According to r²SCAN+rVV10, amorphous Al64Ca36 oxide (remark: a learned potential made the glass) has a density of 2.936 g/cm³, a Young's modulus of 97.6 GPa, a mean coordination of the cations of 4.85, a mean bond length of 2.052 Å and a formation energy of -3.28 eV/atom.